{"formula": "Bi4RuBr2", "sg": "#87", "case": "(110) in-plane biaxial strain of +1%", "xc": "r2SCAN+D3(BJ)", "remark": "doubtful: the cells may differ in a second way, such as a distortion that only some of them made, so their differences needn't come from the stated change", "electron band mass [m_e]": 0.57}
{"formula": "barium chromate", "sg": "#88", "case": "-1.5% uniaxial deformation along [100], cell otherwise fixed", "xc": "DFT-PBEsol", "electron band mass [m_e]": 3.40}
{"formula": "C6H5BrN2", "sg": "#2", "xc": "DFT (LDA)", "remark": "doubtful", "electron band mass [m_e]": 6.06}
{"formula": "Ag2PbGeO4", "sg": "#23", "case": "P = 8 GPa", "xc": "vdW-DF-C09", "electron band mass [m_e]": 0.70}
{"formula": "As3N5", "sg": "#15", "case": "P = 15 GPa", "xc": "DFT-HSE06", "electron band mass [m_e]": 0.34}
{"formula": "AlCa2LiSe4", "sg": "#82", "xc": "sX-LDA", "electron band mass [m_e]": 0.30}
{"formula": "C4H9NO2Se", "sg": "#2", "case": "+1% uniaxial deformation along [010], cell otherwise fixed", "xc": "rVV10", "remark": "doubtful", "electron band mass [m_e]": 2.26}
{"formula": "potassium hexafluoroosmate(V)", "sg": "#148", "xc": "DFT (LDA)", "remark": "doubtful", "electron band mass [m_e]": 3.91}
{"formula": "Al6Sb5As", "sg": "#8", "xc": "DFT-PBEsol", "remark": "doubtful", "electron band mass [m_e]": 0.11}
{"formula": "Y3GaO6", "sg": "Cmc21", "case": "at 10 GPa", "xc": "DFT-r2SCAN", "electron band mass [m_e]": 0.52}
{"formula": "Pb3SnO6", "sg": "#146", "xc": "DFT (LDA)", "electron band mass [m_e]": 0.78}
{"formula": "C5H8N4O4", "sg": "Cc", "xc": "MGGAC", "electron band mass [m_e]": 4.16}